{"compound": "Sr₃MnTiO₇", "space_group": "I4mm, #107", "system": "300 K", "method": "r²SCAN+U", "median mean free path of heat carriers [nm]": 17, "median velocity of the phonons responsible for heat conduction [km s⁻¹]": 3.8, "median phonon scattering time for heat-carrying modes [ps]": 4.9}